Simulation summary

crystal  space group  system  method  remark  result  expt.
argutite (germanium oxide)  -  -1% uniaxial strain along [110]  r²SCAN  without LO-TO splitting  maximum zone-center phonon frequency (no LO-TO splitting) 867 cm-1  unstrained GeO2 (rutile, P42/mnm): highest zone-centre phonon = 870 cm⁻¹ (single crystal, B2g, Raman)
FeCrTa2  P4/mmm  -  HSE  doubtful  formation energy from the elements 0.20 eV/atom  -
CdTlIr4Sr4Si2  I4mm  -  HSE  -  density of states N(E) averaged over approximately EF ± 0.4 eV 0.333 states/eV per atom  -
ZnCdMg2O4  Cm  -  r2SCAN-L  -  direction-averaged hole mass mh (harmonic mean) 0.943 m_e  -